DFT results

Q: What does hybrid DFT (HSE06) give for corundum V2O3 (R-3c) (+2.4% uniaxial strain along [0001])?
A: The highest spin moment of any atom is 1.521 μ_B.
In the lab, unstrained V2O3 (R-3c) shows an ordered moment of 1.2 μB (for V).

Task: estimate the rev-vdW-DF2 result for FeNbO2Se2 (P2/m) (antiferromagnetic order between adjacent (100) planes).
Answer: highest spin moment of any atom 1.030 μ_B and E − E_FM (reference started ferromagnetic) -113.9 meV per Fe atom

Task: estimate the DFT-PBEsol result for Mn2SiTeO7 (Cm).
Answer: highest spin moment of any atom 3.648 μ_B

Q: What does PBE+U give for NbMn7O12 (Cm)?
A: The highest spin moment of any atom is 4.670 μ_B.

Task: estimate the DFT (r2SCAN) result for Cu2ZnCrO4 (C2221).
Answer: highest spin moment of any atom 2.000 μ_B

Task: estimate the DFT-PBE result for Sr2CoAg (Pnma).
Answer: highest spin moment of any atom 1.380 μ_B

Task: estimate the hybrid DFT (HSE06) result for La2CoSnO6 (Fm-3m) (at 2.5 GPa).
Answer: highest spin moment of any atom 0.868 μ_B

Task: estimate the DFT (r2SCAN) result for K2Nb4Cr2O13 (C2/m).
Answer: highest spin moment of any atom 3.620 μ_B

Task: estimate the hybrid DFT (HSE06) result for MnFe2O4 (manganous ferrite) (F-43m) (lattice fixed to that of MnAl2O4).
Answer: highest spin moment of any atom 3.916 μ_B
When unstrained MnFe2O4 (spinel, Fd-3m) is measured, the ordered moment is 4.6 μB (powder, for Mn, 4.2 K, mean over tetrahedral A site, about 81% Mn, rest Fe, neutron diffraction).

Task: estimate the DFT (r2SCAN) result for Ruddlesden–Popper Sr2FeO3F (+0.5% equibiaxial strain in (001)).
Answer: highest spin moment of any atom 3.949 μ_B

Task: estimate the MS2 result for CaVS3 (P4mm).
Answer: highest spin moment of any atom 1.249 μ_B

Q: What does DFT-PBE give for ScMn4Ga4Al4 (I4/mmm)?
A: The highest spin moment of any atom is 1.970 μ_B.